DFT results

## orthorhombic cadmium metaborate (CdB$_2$O$_4$) (Cccm), +1.6% uniaxial strain along [100]
PBEsol results
static ε$_r$: 11.3

## β-tellurium(VI) oxide, -4.5% biaxial strain in the (11-20) plane
PBEsol+D3(BJ) results
static ε$_r$: 13.7

## monoclinic O8 Sn1 Sr4 Ti1 (C2/m)
r2SCAN results
static ε$_r$: 24.8

## trigonal C1 In1 La1 N2 O2 (P3m1), on the lattice of LaYCN2O2
r2SCAN results
static ε$_r$: 24.6

## cubic Be4 O1 Se3 (P$\bar{4}$3m), +2% uniaxial strain along [110]
N12 results
static ε$_r$: 8.5

## monoclinic As1 Au1 O2 (P2$_1$/m), -0.8% biaxial strain in the (001) plane
PBEsol results
static ε$_r$: 24.0

## tetragonal lithium tetrathiophosphate (Li$_3$PS$_4$) (I$\bar{4}$2m)
LDA results
static ε$_r$: 6.8

## rhombohedral lanthanum scandium oxide (LaScO$_3$) (R$\bar{3}$)
r2SCAN+D3(BJ) results
static ε$_r$: 21.6
experiment: LaScO3 (Pnma): static permittivity = 30 (298 K)